Computed values

Formula & Symmetry & System & Functional & Remark & Work function [eV] \\
\hline
Sc$_3$Zn$_5$ & I4/mmm, No. 139 & (001) slab, outermost layer ScZn, subsurface 2 Zn & r2SCAN & - & 3.28 \\
Ca6GaN5 & P63/mcm & (0001) surface, ending in half a plane of Ca over GaN3 & r2SCAN & The ionisation energy lies outside the usual range, so it may be wrong & 1.53 \\
YScMg$_2$Ag$_4$ & R-3m, No. 166 & (10-11) slab, outermost layer Y, subsurface Ag & r2SCAN & - & 3.02 \\
ScZr2Ni4Si4 & Immm & (001) surface, ending in ScSi2 over Zr & r2SCAN & - & 4.25 \\
CeNiAl4 & Cmcm & (001) surface, ending in Al over CeNiAl & r2SCAN & - & 3.63 \\
MgRh$_6$As$_4$ & P-6m2, No. 187 & (10-11) slab, outermost layer Rh, subsurface Mg & r2SCAN & - & 4.03 \\
PrAsSe & P4/nmm, No. 129 & (100) slab, outermost layer a half-occupied layer of PrAsSe, subsurface PrAsSe & r2SCAN & - & 3.93 \\
Au$_3$SnSb$_2$ & I4/mmm, No. 139 & (110) slab, outermost layer Au$_3$SnSb$_2$, subsurface Au$_3$SnSb$_2$ & r2SCAN & - & 4.48 \\